Computed values

With r2SCAN+rVV10, we obtain for AlSrNaH$_2$F$_4$ (P3, #143) a V/N of 12 Å³/atom.

Calculations on V$_7$O$_8$ (Cm, #8) with r2SCAN+U (remark: the magnetic order is undecided) yield a maximum magnetic moment on an individual atom of 2.16 μB, a saturation magnetic polarisation J$_s$ of 0.00 T and an absolute value of the spin polarization at E$_F$ of 0.00 %.

Calculations on Ga$_5$AgSe$_8$ (P$\bar{4}$, #81) with HSE06 yield a calculated band gap of 1.5 eV.

Calculations on AlCo$_3$Si$_5$ (C2/c, #15) with r2SCAN yield a density of 4.94 g/cc, a signed distance to the hull of all other phases (positive above) of 32 meV atom⁻¹, a cohesive energy (E$_{coh}$) of 4.95 eV/atom and a DOS(E$_F$) of 0.43 per eV per atom.

With r2SCAN, we obtain for the SnZrLu (001) surface (P4/nmm, #129) a surface energy per unit area of 0.8 J/m2.

With r2SCAN+rVV10, we obtain for MgZrCl6 (P-31c) a density of 2.68 g/cc, a signed distance to the hull of all other phases (positive above) of -9 meV atom⁻¹ and a cohesive energy (E$_{coh}$) of 4.15 eV/atom.

Calculations on Pa$_3$Ge (I$\bar{4}$2m, #121) with r2SCAN yield an E$_{form}$ of -0.2 eV/atom.

With r2SCAN, we obtain for the (023) surface of Ca4SiS2 (Cmcm) a surface energy per unit area of 0.7 J/m2.

With r2SCAN, with faces that a learned potential relaxed and DFT didn't, we obtain for Ta$_8$SbSe (P4, #75) an energy of formation of a 5 nm nanocrystal based on surface slabs optimised with an ML potential instead of DFT of 0.072 eV/atom.

Calculations on RuP (Pnma) (no spin) with r2SCAN yield a density of 8.16 g/cc, a cohesive energy (E$_{coh}$) of 5.46 eV/atom and a DOS(E$_F$) of 0.618 per eV per atom. Measurements on RuP (Pnma) find a density of 8.194 g/cm³ (x-ray).

With r2SCAN, we obtain for In$_5$Ti$_2$ (P4/mbm, #127) a shear modulus G of 50 GPa and an elastic modulus (E) of 124 GPa.

Calculations on ZrAsP (P4/nmm, #129) with r2SCAN yield a density of 6.10 g/cc, a signed distance to the hull of all other phases (positive above) of 42 meV atom⁻¹, a cohesive energy (E$_{coh}$) of 4.98 eV/atom and a DOS(E$_F$) of 0.35 per eV per atom.

With HSE06, we obtain for CsIr(SO4)2 (R-3) a calculated band gap of 4.4 eV.

With r2SCAN, we obtain for MgPtAu4Sc2O8 (C2/m) a V/N of 13 Å³/atom.

Calculations on Rh$_3$ErSi$_2$ (C2/m, #12) with r2SCAN (remark: 4f moments left out) yield a net magnetization of 0.0 μB per atom.

Calculations on Au$_2$MnTeO$_6$ (C2, #5) with r2SCAN+U yield a net magnetization of 0.0 μB per atom.

Calculations on BeZnSi2As4 (C2) with HSE06 yield a calculated band gap of 1.7 eV.

Calculations on CoFe$_4$As$_3$Se (Cm, #8) with r2SCAN yield a maximum magnetic moment on an individual atom of 2.89 μB, a saturation magnetic polarisation J$_s$ of 1.00 T, an absolute value of the spin polarization at E$_F$ of 48 % and an energy of the lowest non-ferromagnetic order relative to the ferromagnetic state of 17.8 meV per magnetic atom.

Calculations on a neutral Ta monovacancy ($\mathrm{V_{Ta}}$) in M-type lutetium tantalate (Ta-rich) with r2SCAN yield an energy of formation of 14.4 eV.

Calculations on LuBaO$_2$H (P4/mmm, #123) with a learned potential, harmonic, on a structure that the potential relaxed and DFT didn't yield a MLIP-predicted lowest ω$_{opt}$(Γ) (< 0 if imaginary) of -22 cm^-1, a ML-potential frequency of the top Gamma-point phonon excluding the LO shift of 1697 cm^-1, a minimum phonon frequency over cell-doubling q-points with a machine-learned interatomic potential (negative values denote imaginary frequencies) of -172 cm^-1, a largest imaginary phonon frequency from a machine-learning potential (given as negative, 0 if none) of -172 cm^-1 and a maximum phonon frequency (machine-learning potential) of 1899 cm^-1.

With r2SCAN, we obtain for La$_3$AsSe$_3$ (R3c, #161) a net magnetization of 0.0 μB per atom.

With DD-RSH-CAM with spin-orbit coupling, we obtain for GaPtIrTa$_2$Ge (R3m, #160) an offset of the lowest direct gap above the band gap calculated with DD-RSH-CAM of 0.06 eV.

Calculations on TiNb6Se13 (P63/m) with r2SCAN+rVV10 yield an E$_{form}$ of -1.1 eV/atom.

With r2SCAN, we obtain for CrGd$_2$SiO$_8$ (I$\bar{4}$, #82) a maximum magnetic moment on an individual atom of 6.89 μB, a saturation magnetic polarisation J$_s$ of 0.00 T and an energy of the lowest non-ferromagnetic order relative to the ferromagnetic state of -1.2 meV per magnetic atom.

Calculations on Fe$_4$Sb$_5$Te$_3$ (P1, #1) with r2SCAN yield a density of 7.90 g/cc, a signed distance to the hull of all other phases (positive above) of 77 meV atom⁻¹, a cohesive energy (E$_{coh}$) of 3.17 eV/atom and a DOS(E$_F$) of 0.22 per eV per atom.

With r2SCAN+rVV10, we obtain for the Bi$_{16}$RuBa$_{40}$O$_{15}$ (101) surface (I4mm, #107) a surface energy per unit area of 0.6 J/m2.

Calculations on Ni$_{22}$Ge$_7$S$_4$ (Cm, #8) with r2SCAN+rVV10 yield a V/N of 13 Å³/atom.

Calculations on Ti2HgC (P-3m1) with r2SCAN yield a V/N of 15 Å³/atom.

With r2SCAN, we obtain for the scandium oxide (100) surface (Pbcn, #60) an E$_{vac}$ − E$_{VBM}$ of 5.5 eV.

Calculations on B20 cobalt monogermanide with r2SCAN (remark: the magnetic order is undecided) yield a net magnetization of 0.0 μB per atom.

Calculations on the ordered ZnSn$_{0.5}$Si$_{0.5}$As$_2$ (114) surface (I$\bar{4}$2m, #121) with r2SCAN+rVV10 (remark: may be polar) yield a surface energy per unit area of 0.9 J/m2.

Calculations on the full-Heusler SnMnCo$_2$ (110) surface with r2SCAN yield a N adsorption energy (r2SCAN) of -0.72 eV, an O adsorption energy (r2SCAN) of -0.76 eV and a r²SCAN adsorption energy difference ΔE_N* − ΔE_O* of 0.04 eV.